Calculated properties

Ba3Ca2O6Sr (No. 189) by LAK (remark: doubtful: it includes the strain energy of another functional's geometry) -> mixing energy relative to BaSrO2 and BaCaO2 in the P-6m2 structure 3.385 meV/atom